DFT results

DD-PBE0 on HSE06 geometries predicts that the vacancy–Mn complex (VGa–MnGa) in α-gallium nitride (charge +1, spin 2, about C1 symmetry, nucleus: Ga with 4 N at 1.93 to 1.96 Å, 6.11 Å from the atom with the most spin) (remark: a state with opposed spins is lower; the ground state is unsure; the isotropic part lacks core polarization) has a Fermi contact term for ⁶⁹Ga of -23.2 MHz and a ⁶⁹Ga anisotropic hyperfine parameter b (A∥ = a + 2b) of 0.23 MHz.